{"compound": "the gas-phase addition Ta((CH3)3CN)(N(CH3)2)3 + HCl → Ta((CH3)3CNH)(N(CH3)2)3Cl", "method": "ωB97X-D3(BJ)", "Hirshfeld charge of Ta in the first reactant [e]": 0.67, "H–Cl bond length (reacting bond, second reactant) [Å]": 1.28, "Mayer bond order (MBO) of the reactive H–Cl bond in the second reactant": 0.99}